Computed values

compound & symmetry & case & functional & surface energy [J/m2] \\
\hline
CaNi4B & P6/mmm & (10-11) surface & PBEsol & 1.98 \\
GdHg16Be3PSe19 & P1 & (210) surface & r2SCAN & 0.24 \\
AlAuMg(331) & F-43m & - & r2SCAN & 1.03 \\
Ta3TiSi2(221) & Cmmm & - & r2SCAN & 2.81 \\
Cr3MgN4(012) & P21/m & - & r2SCAN & 1.32 \\
antiperovskite Sc3InN & Pm-3m & (111) surface & r2SCAN & 1.80 \\
Mg3Sc4Si2(100) & P2/m & - & r2SCAN & 1.21 \\
Li8Sn11RuBr32 & P1 & (10-1) surface & r2SCAN & 0.08 \\
AlZn2Zr(110) & P4/mmm & - & PBEsol & 1.94 \\
NbTa3Si2(113) & Cmmm & - & PBEsol & 2.76 \\
Zn2AsBr & I-42d & (101) surface & r²SCAN+rVV10 & 0.43 \\
Hf5Ba3O13(011) & Pmma & - & r2SCAN & 1.12 \\
Au3CuLu3CaSi4(11-22) & P63/mmc & - & r2SCAN & 1.26 \\
NbCuAg & P4/nmm & (001) surface & r2SCAN & 0.86 \\
Co2FeMn(100) & Fm-3m & - & r2SCAN & 2.60 \\
Rh2Zr2N(01-12) & P-3m1 & - & r2SCAN & 1.40 \\